{"formula": "PdRh2Se4", "sg": "Fd-3m, cubic", "xc": "SevenNet-l3i5 (machine-learned potential)", "Hill-averaged shear modulus GH [GPa]": 12.50, "VRH Young's modulus [GPa]": 35.69, "C11 [GPa]": 93.21, "C12 [GPa]": 77.52, "C44 [GPa]": 17.07, "ν_VRH": 0.428}
{"formula": "ZnCd5O6", "sg": "P31m, trigonal", "xc": "CHGNet 0.3.0 (machine-learned potential)", "Hill-averaged shear modulus GH [GPa]": 21.16, "VRH Young's modulus [GPa]": 58.76, "ΔH_mix relative to ZnO (P63mc) and CdO (P63mc) [meV/atom]": 4.083, "ν_VRH": 0.389, "polycrystalline longitudinal sound velocity [km/s]": 4.334, "speed of sound (shear waves, polycrystal) [km/s]": 1.849}
{"formula": "Al3GaPAs2Sb", "sg": "P1, triclinic", "xc": "PET-OMat-S (machine-learned potential)", "Hill-averaged shear modulus GH [GPa]": 37.29, "VRH Young's modulus [GPa]": 93.40, "max. Γ phonon freq. (computed cell) [1/cm]": 382.5, "ΔH_mix relative to Ga4PAs2Sb (I-4) and Al4PAs2Sb (I-4) [meV/atom]": 0.688, "ν_VRH": 0.252, "empirical Vickers hardness estimate [GPa]": 5.632}
{"formula": "Cu2HgSiSeSTe2", "sg": "Cm, monoclinic", "xc": "PET-MAD-S 1.6 (machine-learned potential)", "Hill-averaged shear modulus GH [GPa]": 17.42, "VRH Young's modulus [GPa]": 46.82, "max. Γ phonon freq. (computed cell) [1/cm]": 460.7, "ΔH_mix relative to Cu2HgSiS2Te2 (Fmm2) and Cu2HgSiSe2Te2 (Fmm2) [meV/atom]": -0.755, "ν_VRH": 0.344, "polycrystalline longitudinal sound velocity [km/s]": 3.459}